DFT results

crystal & space group & case & method & remark & W-rich equilibrium activation enthalpy of diffusion via V_W, with its most stable site as the zero of energy [eV] & equilibrium activation energy Q for diffusion via C vacancies in the W-rich limit, measured from its lowest-energy site [eV] & equilibrium activation energy Q for diffusion via W vacancies in the C-rich limit, measured from its lowest-energy site [eV] & C-rich equilibrium activation enthalpy of diffusion via V_C, with its most stable site as the zero of energy [eV] \\
\hline
WC & P$\bar{6}$m2 & Ga dissolved, rich limits set by the pure elements or spontaneous vacancies, ignoring other compounds & optB86b-vdW on r2SCAN geometries & the same calculation in r2SCAN missed its lab check & 9.19 & 5.52 & 8.70 & 6.99 \\